When CaNbSi₂O₇ (space group C2) is calculated with r2SCAN and HSE06, the elastic constant C46 is 25.7 GPa.